Computed values

Crystal; System; Theory; Remark; Result
C vacancy near the interface of a SiO2 layer on 4H-SiC(11-20); 5.3 Å into the 4H-SiC from interface 1, at a site bonded to 4 Si; TASK; "one site in one model; the same calculation in HSE06 missed its lab check"; "disproportionation energy U_eff for 2 D^q → D^(q+1) + D^(q−1), q = +1 0.05 eV; disproportionation energy U_eff for 2 D^q → D^(q+1) + D^(q−1), q = 0 1.32 eV; disproportionation energy U_eff for 2 D^q → D^(q+1) + D^(q−1), q = -1 -0.16 eV"
interstitial-type H defect near the interface of a monoclinic ZrO2(001) layer on non-crystalline SiO2; 0.4 Å into the amorphous SiO2 from interface 1, bonded to 1 O at charge +1, bonded to 2 Zr at charge -1; DFT (r2SCAN); "one site in one model; the H stays a proton, with its electrons on the stack's own atoms; its depth differs with its charge; the same calculation in HSE06 missed its lab check"; disproportionation energy U_eff for 2 D^q → D^(q+1) + D^(q−1), q = 0 -1.48 eV
near-interfacial H_i defect in the a-Al2O3/single-layer MoS2 heterostructure; 0.1 Å into the monolayer MoS2 from interface 2, bonded to 1 O at charge +1, bonded to 1 Al at charge -1; TASK; "one site in one model; includes a wider rearrangement of the stack; not converged with the cell's size; its depth differs with its charge; the same calculation in HSE06 missed its lab check"; disproportionation energy U_eff for 2 D^q → D^(q+1) + D^(q−1), q = 0 -1.18 eV
interstitial O in amorphous In-Zn oxide (In:Zn = 1:5); at a site where it rests at charge 0 as a peroxide ion, with O bonded to In at 2.16 Å, In at 2.21 Å, and O bonded to Zn at 1.97 Å, Zn at 2.00 Å; DD-PBE0; "a learned potential made the glass; not checked against measurements, and a related check on crystals missed; a single hole may be bound too weakly; one site in one model; includes a lasting rearrangement of the glass; a lower form of another sort isn't counted"; effective electron–electron correlation energy U -0.58 eV
interstitial H near the interface of amorphous Al2O3 on SnO(001); 0.2 Å into the SnO from interface 1, bonded to 1 O at charge +1, bonded to 1 Sn at charge -1; TASK; "one site in one model; the same calculation in HSE06 missed its lab check"; disproportionation energy U_eff for 2 D^q → D^(q+1) + D^(q−1), q = 0 -2.04 eV
vacant O site near the boundary between Al2O3 and In0.5Ga0.5As(110); 2.5 Å into the amorphous Al2O3 from interface 2, the lower (110) face of In0.5Ga0.5As against Al2O3, at a site bonded to 3 Al; DFT (r2SCAN); "one site in one model; includes a wider rearrangement of the stack; not converged with the cell's size; a lower structure may be missing; the same calculation in HSE06 missed its lab check"; disproportionation energy U_eff for 2 D^q → D^(q+1) + D^(q−1), q = +1 -1.37 eV
substitutional nitrogen (N_O) near the interface in an amorphous HfO2-on-InGaZn4O7 stack, both layers amorphous; 0.7 Å into the amorphous HfO2 from interface 2, at a site bonded to 3 Hf; TASK; "one site in one model; includes a wider rearrangement of the stack; not converged with the cell's size; its depth differs with its charge; the same calculation in HSE06 missed its lab check"; disproportionation energy U_eff for 2 D^q → D^(q+1) + D^(q−1), q = +2 -0.92 eV
O interstitial near the amorphous Al2O3/amorphous InGaZn4O7 interface; 5.1 Å into the amorphous Al2O3 from interface 1, bonded to 3 Al at charge 0, bonded to 3 Al at charge -2; HISS; "one site in one model; the defect moves or rebonds away from this site; not converged with the cell's size; the same calculation in HSE06 missed its lab check"; disproportionation energy U_eff for 2 D^q → D^(q+1) + D^(q−1), q = -1 -0.14 eV